* SiHSiH/Rh(111) adsorption system: RPBE//rev-vdW-DF2 (remark: the same calculation in rev-vdW-DF2 missed its lab check; some starts fell apart, so it may be short-lived) formation energy (against SiH4(g) and H2(g)) -2.35 eV
* F at an interstitial site in amorphous Ga-Zn oxide (Ga:Zn = 2:1 at. ratio), fluoride bridging three Zn atoms when the charge is -1, Zn–F bonds 1.97 Å, 2.03 Å and 2.48 Å long, E_F at the conduction band bottom, F chemical potential taken from ½F2: HSE06 (relaxed in HSE06) (remark: a learned potential made the glass; not checked against measurements; one site in one model) formation energy (charge -1) -3.67 eV
* N_O in low-density a-InGaZnO4 (4.75 g/cm³), for E_F at the conduction band minimum and ½N2 and ½O2 reservoirs, at the oxygen site formerly bound to gallium at 1.86 and 1.89 Å and indium at 2.23 Å: DD-PBE0 (remark: a learned potential made the glass; not checked against measurements, and a related check on crystals missed; a single hole may be bound too weakly; one site in one model) formation energy (charge 0) 4.72 eV
* an O vacancy near the interface of amorphous HfO2 on amorphous Al2O3, 0.5 Å into the amorphous Al2O3 from interface 2, at a site bonded to 2 Al + 1 Hf, Fermi level at the VBM of amorphous HfO2, against O2 molecules: HSE (remark: one site in one model; a nearby site is lower; a lower state of another sort isn't counted; not converged with the cell's size; a lower structure may be missing; not checked against measurements) formation energy (charge +2) -0.25 eV
* CH2CHCHCH adsorbed on Ru(10-15): rev-vdW-DF2 (remark: this method missed its lab check) formation energy (against CH4(g) and H2(g)) 2.52 eV
* IrO(MeCp) adsorbed on Ir(111): rev-vdW-DF2 (remark: this method missed its lab check) formation energy (against Ir(s), CH4(g), H2O(g) and H2(g)) 5.94 eV
* CH2CN(ads) on TiN(100) with N/Ti termination: RPBE//rev-vdW-DF2 (remark: the same calculation in rev-vdW-DF2 missed its lab check) formation energy (against CH4(g), NH3(g) and H2(g)) 3.34 eV
* Mo((CH3)3CN)(N(CH3)2)2 adsorbed on Mo(321): r²SCAN+rVV10//rev-vdW-DF2 (remark: the same calculation in rev-vdW-DF2 missed its lab check) formation energy (against Mo(s), CH4(g), NH3(g) and H2(g)) 3.46 eV
* an O vacancy holding one H in amorphous In-Ga-Zn oxide (In:Ga:Zn = 1:2:1), mean over 7 sites with 1 In + 2 Ga around the site, Fermi level at the conduction band minimum, against ½O2 and ½H2: HSE (remark: a learned potential made the glass; not checked against measurements; some of its traps are shallow in r2SCAN, and may ionise in a larger cell) formation energy (charge -1) 4.33 eV
* N on O's site in amorphous In2O3, at an O site originally bonded to In at 2.12 Å, In at 2.12 Å, In at 2.18 Å, In at 2.25 Å, Fermi level at the conduction band minimum, against ½N2 and ½O2: r²SCAN (remark: a learned potential made the glass; not checked against measurements, and a related check on crystals missed; a single hole may be bound too weakly; one site in one model) formation energy (charge 0) 5.04 eV
* Pt(cyclo[CH2CH2CHCHCH2CHCHCH])(CH3)2 adsorbed on Si-terminated PtSi(011) (axes b < a < c): optB88-vdW//rev-vdW-DF2 (remark: the same calculation in rev-vdW-DF2 missed its lab check) formation energy (against Pt(s), CH4(g) and H2(g)) 7.93 eV
* Si-terminated MoSi2(10-11) slab (hexagonal bulk structure) with COOH adsorbed: rev-vdW-DF2 (remark: this method missed its lab check; the surface itself rearranges) formation energy (against H2O(g), CH4(g) and H2(g)) 1.19 eV
* atomic N adsorbed on Co(0001): optB88-vdW//rev-vdW-DF2 (remark: the same calculation in rev-vdW-DF2 missed its lab check) formation energy (against NH3(g) and H2(g)) 0.24 eV
* surface-bound CH2 on (210)-oriented TiSi (silicon termination, axial lengths b < c < a): rev-vdW-DF2 (remark: this method missed its lab check) formation energy (against CH4(g) and H2(g)) 0.63 eV
* chlorine substituting for oxygen in amorphous indium gallium oxide with In:Ga = 1:1, site-averaged, Fermi level at the conduction band minimum (n-type limit), ½Cl2 and ½O2 references: r²SCAN (remark: a learned potential made the glass; not checked against measurements; some of its traps are shallow in r2SCAN, and may ionise in a larger cell) formation energy (charge -1) 3.74 eV
* W_ad on bcc-W(321), in a larger supercell of 144 lattice sites, no surface reconstruction: GGA-PBEsol (remark: not checked against measurements) formation energy (against the bulk) 0.72 eV
* interstitial F in amorphous In-Ga-Zn oxide (In:Ga:Zn = 5:1:6), at a site where it rests at charge -1 as a fluoride ion, with F bonded to Zn at 1.99 Å, In at 2.06 Å, Fermi level at the conduction band minimum, against ½F2: DD-PBE0 (remark: a learned potential made the glass; not checked against measurements; one site in one model) formation energy (charge -1) -3.23 eV
* ScCl2(ads) on Al3Sc(111) with Al/Sc termination: RPBE//rev-vdW-DF2 (remark: the same calculation in rev-vdW-DF2 missed its lab check) formation energy (against Sc(s), HCl(g) and H2(g)) -4.21 eV
* TiF(ads) on the mixed Si–Ti termination of C54-TiSi2(131) (unit cell edges a < b < c): r²SCAN+rVV10//rev-vdW-DF2 (remark: the same calculation in rev-vdW-DF2 missed its lab check) formation energy (against Ti(s), HF(g) and H2(g)) -2.51 eV
* CH3CCCCH2(ads) on CoSi2(110) with Co/Si termination: optB88-vdW//rev-vdW-DF2 (remark: the same calculation in rev-vdW-DF2 missed its lab check) formation energy (against CH4(g) and H2(g)) 5.15 eV
* F interstitial in amorphous In-Ga-Zn-O (In:Ga:Zn = 4:2:3), site of a threefold-coordinated fluoride anion at charge -1, F bound to In at 2.23 and 2.25 Å and Zn at 2.49 Å, E_F at the bottom of the conduction band, ½F2 reference: HSE (remark: a learned potential made the glass; not checked against measurements; one site in one model) formation energy (charge -1) -2.39 eV
* OH/Ni(111) adsorption system: optB88-vdW//rev-vdW-DF2 (remark: the same calculation in rev-vdW-DF2 missed its lab check) formation energy (against H2O(g) and H2(g)) -0.42 eV
* vacant O site near the interface of orthorhombic-phase Hf0.5Zr0.5O2(100) on amorphous SiO2, 0.3 Å into the orthorhombic Hf0.5Zr0.5O2 from interface 2, at a site bonded to 1 Hf + 1 Si + 1 Zr, Fermi level at the VBM of orthorhombic Hf0.5Zr0.5O2, against O2 molecules: HISS (remark: one site in one model; the defect moves or rebonds away from this site; not checked against measurements) formation energy (charge +2) -2.99 eV, formation energy (charge +1) 2.10 eV
* Cl_O in amorphous In-Ga-Zn-O (In:Ga:Zn = 2:2:1), site-averaged, Fermi level at the conduction band minimum (n-type limit), ½Cl2 and ½O2 references: DD-PBE0 (remark: a learned potential made the glass; not checked against measurements; some of its traps are shallow in r2SCAN, and may ionise in a larger cell) formation energy (charge -1) 2.82 eV
* an O vacancy near the interface of SiO2 on Si(110), 0.6 Å into the amorphous SiO2 from interface 2, at a site bonded to 2 Si, Fermi level at the VBM of Si, against O2 molecules: r²SCAN (remark: one site in one model; not checked against measurements) formation energy (charge +1) 7.28 eV, formation energy (charge 0) 4.56 eV
* CHCHCC(ads) on IrAl(110) with Al/Ir termination: RPBE//rev-vdW-DF2 (remark: the same calculation in rev-vdW-DF2 missed its lab check) formation energy (against CH4(g) and H2(g)) 6.67 eV
* F on O's site in amorphous In-Zn oxide (In:Zn = 1:3), at an O site originally bonded to Zn at 1.92 Å, Zn at 1.96 Å, Zn at 1.99 Å, Zn at 2.02 Å, Fermi level at the conduction band minimum, against ½F2 and ½O2: HISS (remark: a learned potential made the glass; not checked against measurements; one site in one model; includes a lasting rearrangement of the glass) formation energy (charge +1) -1.41 eV, formation energy (charge -1) 0.98 eV
* Co(PF3)4(ads) on CoAl(110) with Al/Co termination: RPBE//rev-vdW-DF2 (remark: the same calculation in rev-vdW-DF2 missed its lab check) formation energy (against Co(s), HF(g), PH3(g) and H2(g)) -4.86 eV
* Ni(CH3C(O)CHC(CH2)O)(acac) adsorbed on Ni/Si-terminated NiSi(111), acac: acetylacetonate: rev-vdW-DF2 (remark: this method missed its lab check; close to its periodic image, so may depend on the cell's size) formation energy (against Ni(s), CH4(g), H2O(g) and H2(g)) 7.43 eV
* PF2(ads) on CoSi(100) with Co/Si termination: r²SCAN+rVV10//rev-vdW-DF2 (remark: the same calculation in rev-vdW-DF2 missed its lab check; the slab's lower magnetic state isn't used) formation energy (against HF(g), PH3(g) and H2(g)) -2.05 eV
* CH3O adsorbed on Si-terminated ZrSi2(021) (axes c < a < b): rev-vdW-DF2 (remark: this method missed its lab check) formation energy (against CH4(g), H2O(g) and H2(g)) -0.50 eV
* Mo(CO)2 adsorbed on the Si-terminated Mo3Si(110) surface: r²SCAN+rVV10//rev-vdW-DF2 (remark: the same calculation in rev-vdW-DF2 missed its lab check) formation energy (against Mo(s), CH4(g), H2O(g) and H2(g)) 3.65 eV